Simulation summary

* gas-phase DEA channel Ru(CO)(NH3) + e⁻ → Ru(CO)⁻ + NH3: PBE0-D3(BJ)//ωB97X-D3(BJ) (remark: not checked against measurements) thermodynamic threshold (T = 0 K) 0.19 eV